DFT results

Task: estimate the r²SCAN result for the (100) face of RuSeS (P2_13) (outermost layer SeS, subsurface Ru).
Answer: specific surface energy 1.14 J/m^2

Task: estimate the r²SCAN result for the (11-20) face of CdAl4As4S (R3m) (outermost layer CdAl4As4S, subsurface CdAl4As4S).
Answer: specific surface energy 0.76 J/m^2

Task: estimate the r2SCAN+rVV10 result for the (101) surface of Sc4Te4Se (C2/m) (ending in Sc4Te4Se over Sc4Te4Se).
Answer: specific surface energy 0.54 J/m^2

Q: What does r²SCAN give for the (100) face of Ti2MnGa (P4/mmm) (outermost layer a half-occupied layer of Ti, subsurface MnGa)?
A: The specific surface energy is 2.58 J/m^2.

Q: What does r²SCAN give for the (111) face of Zr3In (Pm-3m) (outermost layer Zr3In, subsurface Zr3In)?
A: The specific surface energy is 1.66 J/m^2.

Task: estimate the r²SCAN result for the (100) face of Li4Ce3Ge4 (Immm) (outermost layer Li4Ce3Ge4, subsurface Li4Ce3Ge4).
Answer: specific surface energy 1.15 J/m^2

Task: estimate the r2SCAN+rVV10 result for the (021) surface of C12H12HoNaO12 (C2221) (ending in HO (out of CHO2) over O, half a plane of O, CO (out of CHO2) and C2H2).
Answer: specific surface energy 0.53 J/m^2

Q: What does r²SCAN give for the (100) face of α-strontium carbodiimide (outermost layer N, subsurface C)?
A: The specific surface energy is 0.44 J/m^2.